DFT results

With r2SCAN, we obtain for an O atom (bonded to 1 Ga and 2 Zn; to 1 In, 1 Ga and 2 Zn without the defect; 3.09 Å from the defect) at interstitial H (charge -1; as a hydroxyl; nearest metals Zn at 2.4 Å, Zn at 2.5 Å, Zn at 2.6 Å, In at 3.1 Å and Ga at 3.3 Å) in low-density amorphous InGaZnO4 (5.24 g/cm³) (remark: such values missed their lab check; a learned potential made the glass; metals trap two of the electrons, and in HSE06 such forms are almost never as stable as charge +1; includes a lasting rearrangement of the glass) a ¹⁷O quadrupolar coupling constant C_Q of 5.10 MHz and a quadrupolar asymmetry parameter ηQ of 0.14.